First-principles data

MACE-MPA-0 (machine-learned potential) run on Al2TaNbO8 [No. 8] finished: volume = 12.4 Å³/atom
GGA-PBE run on eta-Hf3N2 [R-3m], Zr substituting for Hf (3-fold site), 1 in 21 finished: lattice constant a = 3.220 Å, c-axis length = 23.36 Å, mean distance between the dopant and its 3 nearest neighbours = 2.319 Å, volume change per atom = 0.234 %
GGA-PBEsol run on ScAlIn2O6 [No. 146], Y_Al center, sublattice concentration 1/4 finished: energy of substitution = -0.94 eV
GGA-PBE run on bcc Fe [Im-3m] finished: lattice constant a = 2.830 Å, crystal density = 8.182 g/cm^3, nearest-neighbor distance averaged over all atoms = 2.451 Å, mean Fe–neighbor distance (8 nearest neighbors) = 2.451 Å [measured: a = 2.866 Å (bcc, ferrite phase in carbon steel), density = 7.9 g/cm³ (α bcc)]
PW91 run on 1T-Li2MnO2, (0001) surface, d_slab = 10.5 Å finished: ionization potential (IP) = 1.68 eV
r2SCAN+D3(BJ) run on Ga2AlAs3 [No. 4], neutral Al_As center (next to 1 Al and 3 Ga), 24 atoms per supercell, pure elements as reference (remark: doubtful: it includes the strain energy of another functional's geometry) finished: formation energy = 3.03 eV
PBE+D3(BJ) run on BiSbSeTe2 [No. 10], atomically thin sheet, number of layers: 2 finished: EA = 4.47 eV
GGA-PBE run on tungsten disulphide (WS2), atomically thin sheet finished: ionization potential (IP) = 5.69 eV
GGA-PBE run on TaSiC2 [No. 156], Si-site vanadium (site 3 of 3), sublattice concentration 1/9 finished: D(E) averaged from about 0.4 eV below to about 0.4 eV above E_F = 0.314 states/eV per atom
PET-MAD-S 1.6+D3(BJ) (machine-learned potential) run on YGaAlN3 [Cc] finished: Hill shear modulus = 75.36 GPa, E_Hill = 197.3 GPa
PW91 run on theta-Al2O3 [C2/m], (100) surface, 17.4 Å film finished: ionization potential (IP) = 7.01 eV
PBE+D3(BJ) run on aluminum nitride (AlN), neutral H_i center, supercell of 36 atoms finished: M_tot per cell = 1 μ_B, maximum local spin moment = 0.614 μ_B